r2SCAN gives ordered Ta$_{0.5}$Nb$_{0.5}$RhSn in No. 6 a B$_0$ of 175 GPa.
r2SCAN+U predicts that Mn$_3$TiP$_6$Te$_2$O$_{24}$ in No. 146 has an effective valence band density of states (300 K) of 1.1e+21 cm^-3, a separation of the two highest valence bands in the VBM spin channel of 0.00 eV and a depth of the opposite-spin valence-band top below the VBM of 0.05 eV.
r2SCAN+rVV10 predicts that Mg2CdBr6·12H2O in R-3 has a stiffness coefficient c$_{15}$ of -1.5 GPa.
r2SCAN gives Ce$_2$TiReN$_6$ in No. 14 a first-neighbor distance r(Re–N) of 1.98 angstrom, a first-neighbor distance r(Ti–N) of 2.02 angstrom and a first-neighbor distance r(Ce–N) of 2.35 angstrom.
r2SCAN+rVV10 gives ordered PbTe$_{0.5}$Se$_{0.5}$ in No. 166 a mean Bader atomic volume of lead of 26.6 Å^3, a mean Bader atomic volume of tellurium of 39.8 Å^3 and a mean Bader atomic volume of selenium of 32.7 Å^3.
r2SCAN gives Co2As in P-62m a total magnetic moment per atom of 0.37 μB/atom.
r2SCAN shifted to the HSE06 gap predicts that Bi$_2$InO$_4$Br in No. 123 has a refractive index extrapolated to infinite wavelength of 2.29, a high-frequency dielectric constant of 5.24, a refractive index at a wavelength of 589 nm of 2.38, a Δn (long-wavelength limit) of 0.081, a birefringence Δn at 589 nm of 0.085 and an E$_{onset}$ (direct absorption, α = 1/μm) of 3.18 eV.
HSE06 gives Ba3BeZr6Cl18 in R-3c a calculated minimum direct band gap of 1.71 eV and a calculated fundamental gap including spin–orbit effects of 1.69 eV.
r2SCAN+U predicts that SrYFe$_2$O$_6$ in No. 31 has a formation energy of -2.52 eV atom⁻¹.
r2SCAN predicts that AgZn$_6$Ga in No. 148 has a silver electric field gradient (V$_{zz}$) of 5.39 ×10²¹ V/m², an electric field gradient asymmetry η at the silver nucleus of 0.01, a zinc electric field gradient (V$_{zz}$) of -3.16 ×10²¹ V/m², an electric field gradient asymmetry η at the zinc nucleus of 0.92, a magnitude of e²qQ/h at the Zn site of 9.33 MHz and a highest Zn NQR frequency of 2.50 MHz.
HSE06 predicts that NiB$_2$O$_4$ in No. 15 has a size of the largest magnetic moment inside any nickel atomic sphere of 1.73 Bohr magnetons.
r2SCAN gives NiRuGe$_2$ in No. 26 a density of states at the Fermi energy of 0.14 per eV per atom.